* hafnium dodecaboride (HfB12) (No. 225): the Boltzmann equation for a metal (r2SCAN, scaled by Ziman's formula, with PBEsol's spin-orbit correction) resistivity due to phonon scattering at 77 K, calculated with Ziman's formula 5.81 μΩ·cm
* Al2Hf5N3 (R-3m): the Boltzmann equation for a metal (r2SCAN, scaled by Ziman's formula, with PBEsol's spin-orbit correction) resistivity due to phonon scattering at 77 K, calculated with Ziman's formula 4.95 μΩ·cm
* SnPt7 (No. 225): the Boltzmann equation for a metal (r2SCAN, scaled by Ziman's formula, with PBEsol's spin-orbit correction) resistivity due to phonon scattering at 77 K, calculated with Ziman's formula 6.88 μΩ·cm
* HfAs (Fm-3m), spin-orbit: if heavy: the Boltzmann equation for a metal (r2SCAN, scaled by Ziman's formula, with PBEsol's spin-orbit correction) resistivity due to phonon scattering at 77 K, calculated with Ziman's formula 10.70 μΩ·cm
* hexagonal WC (P-6m2): the Boltzmann equation for a metal (r2SCAN, scaled by Ziman's formula, with PBEsol's spin-orbit correction) resistivity due to phonon scattering at 77 K, calculated with Ziman's formula 0.96 μΩ·cm
* YHf2N3 (P63/mmc), spin-orbit: if heavy: the Boltzmann equation for a metal (r2SCAN, scaled by Ziman's formula, with PBEsol's spin-orbit correction) resistivity due to phonon scattering at 77 K, calculated with Ziman's formula 2.18 μΩ·cm